DFT results

SevenNet-l3i5 (machine-learned potential) gives In2Ga2SbP3 (R3m) (remark: doubtful: the cell is unstable against strain in DFT) a Voigt–Reuss–Hill shear modulus of 31.14 GPa, a polycrystalline Young's modulus (Hill) of 78.83 GPa, an elastic stiffness coefficient c11 of 100.5 GPa, an elastic stiffness coefficient c12 of 34.64 GPa, an elastic stiffness coefficient c13 of 30.74 GPa and an elastic stiffness coefficient c33 of 112.0 GPa.